Calculated properties

We ran r2SCAN+rVV10 on Na2O4S-V and found that its net spin moment is 0.0 μB per atom.

We ran HSE06 on AgLuSe2 [R-3m] and found that its formation energy is -1.3 eV/atom.